An O atom (bonded to 2 In and 1 Zn; 3.74 Å from the defect) at an O vacancy holding one H (charge -1; as H on metal; the missing O was bonded to 1 Ga and 3 Zn; nearest metals Ga at 1.7 Å, Zn at 1.8 Å, Zn at 2.1 Å, Ga at 3.7 Å and In at 3.7 Å) in low-density amorphous InGaZnO4 (4.75 g/cm³) was studied in LAK on r2SCAN geometries (remark: such values missed their lab check; a learned potential made the glass; it may ionize in a larger cell; metals trap two of the electrons, and in HSE06 such forms are almost never as stable as charge +1), where its quadrupole coupling C_Q of ¹⁷O equals 4.79 MHz.